{"formula": "YRh2Zn3", "sg": "P6/mmm, hexagonal", "xc": "HSE06", "formation energy [eV per atom]": -0.66}
{"formula": "double perovskite Ba2ScNbO6", "sg": "Fm-3m, cubic", "xc": "PBEsol", "formation energy [eV per atom]": -3.23}
{"formula": "Cu2NiSiO4", "sg": "P2/m, monoclinic", "xc": "vdW-DF-cx", "remark": "doubtful: it includes the strain energy of another functional's geometry", "formation energy [eV per atom]": -1.42}
{"formula": "CoAuIn", "sg": "Imma, orthorhombic", "xc": "r2SCAN", "formation energy [eV per atom]": 0.12}
{"formula": "Mg5InGa", "sg": "P4/mmm, tetragonal", "xc": "PBEsol", "formation energy [eV per atom]": -0.06}
{"formula": "YPd3Al2", "sg": "P6/mmm, hexagonal", "xc": "PBEsol", "formation energy [eV per atom]": -0.89}
{"formula": "rutile IrO2", "xc": "r2SCAN", "formation energy [eV per atom]": -0.95, "experimental value": "formation enthalpy -249.4 kJ/mol"}
{"formula": "LaGaSe2", "sg": "R-3m, rhombohedral", "xc": "HSE06", "formation energy [eV per atom]": -1.46}
{"formula": "MgZn4Se2Te3", "sg": "R3m", "xc": "PBEsol", "formation energy [eV per atom]": -0.55}
{"formula": "Cu3Ni", "sg": "Fm-3m, cubic", "xc": "LDA", "formation energy [eV per atom]": 0.04}
{"formula": "MgPd2Ag", "sg": "P4/mmm, tetragonal", "xc": "HSE06", "formation energy [eV per atom]": -0.56}
{"formula": "Ir2CuZn", "sg": "C2/m, monoclinic", "xc": "HSE06", "formation energy [eV per atom]": -0.07}
{"formula": "Ba3MgAg2", "sg": "P4/mmm, tetragonal", "xc": "AM05", "formation energy [eV per atom]": -0.09}
{"formula": "Ba2MgRh", "sg": "R3m", "xc": "SG4", "formation energy [eV per atom]": -0.12}
{"formula": "BeOsSn", "sg": "I4mm, tetragonal", "xc": "PBEsol", "formation energy [eV per atom]": 0.03}
{"formula": "Mg3Zn2S3Se2", "sg": "Cm, monoclinic", "xc": "HSE06", "formation energy [eV per atom]": -1.25}